Computed values

We ran r²SCAN with half a core hole on an O atom (neighbours Ga at 1.85 Å (which has 5 O), Zn at 2.15 Å (4 O), In at 2.23 Å (6 O), In at 2.25 Å (5 O); 2.44 Å from the defect) at an O vacancy (charge +2; the missing O was bonded to 2 In and 1 Ga; nearest metals Ga at 2.3 Å, In at 2.5 Å, Zn at 2.6 Å, In at 2.9 Å and Zn at 3.2 Å) in a-InGaZnO4 obtained at a quenching rate of 3 K ps⁻¹ (1 eV smearing, energy calibration from the experimental ZnO peak position) (remark: such values missed their lab check; a learned potential made the glass; includes a lasting rearrangement of the glass) and found that its O K-edge XANES onset energy at σ = 0.25 Mb is 531.87 eV, its spectral centroid Ec of the oxygen K-edge absorption in the range 528 to 548 eV is 538.67 eV, its O K-edge XANES peak energy (peak 1 of 4) is 533.9 eV, its E_peak (O K-edge XAS, 2nd of 4 peaks) is 537.8 eV, its O K-edge XAS peak energy E_peak (3rd of 4) is 541.3 eV and its photon energy of the 4th of 4 absorption maxima at the oxygen K edge is 543.4 eV.